Computed values

ordered GaP0.2Sb0.8 (010) (space group #44), 10.6 Å slab by DFT (r2SCAN) => ionization energy 4.73 eV
CdGeO3 (space group C2/c), (001) surface, 5.3 Å film by mBEEF => ionization energy 6.44 eV
scheelite hafnium germanate (101), 4.4 Å slab by r2SCAN+rVV10 => ionization energy 7.34 eV
WSSe (space group #58), 2D sheet, number of layers: 3 by r2SCAN+D3(BJ) => ionization energy 5.15 eV